DFT results

YbP5 (P21) by r²SCAN -> mean Bader basin volume (Yb) 15.7 Å³, mean Bader basin volume (P) 20.9 Å³